Simulation summary

Formula  Space group  Method  Result
VSeS  R-3m  r2SCAN + SOC  orbital contribution to the Se magnetic moment with spins oriented along the c axis 0.004 μ_B; orbital magnetic moment of selenium with spins along [1 −1 0] 0.010 μ_B
V2RuGa  Immm, #71  r2SCAN + SOC  mL(Ru) with spins along the a direction 0.020 μ_B; V orbital moment for magnetization along the b axis -0.018 μ_B; Ru orbital moment for magnetization along the b axis 0.017 μ_B
LaFe  Fmmm  r2SCAN + SOC  mL(Fe) with spins along the a direction 0.040 μ_B; orbital contribution to the Fe magnetic moment with spins oriented along the c axis 0.035 μ_B
CoMnN2  R3m, #160  r2SCAN + SOC  orbital contribution to the Mn magnetic moment with spins oriented along the c axis 0.002 μ_B